Compound & System & Functional & Remark & Result \\
\hline
W substituting for Rh at the Σ3 (112)[1-10] symmetric tilt grain boundary in RhAl with the CsCl structure & 1 solute atom per 0.87 nm² & GGA-PBEsol & not checked against measurements & Rice-Wang change in the work of separation per solute atom (negative if embrittling) (solute at its most stable site on either fracture surface) 0.76 eV \\
amorphous multicomponent oxide with In, Ga and Zn cations in a mole ratio of 1:3:6 & Zn atom (bonded to 4 O; 3.60 Å from the defect) at interstitial H (charge -1; as H on metal; nearest metals Zn at 1.6 Å, Ga at 2.4 Å, Zn at 2.8 Å, Zn at 2.9 Å and Zn at 3.0 Å) & HSE06 on r²SCAN geometries & such values missed their lab check; a learned potential made the glass; usually not the lowest form at this charge & quadrupole coupling C_Q of ⁶⁷Zn 21.4 MHz \\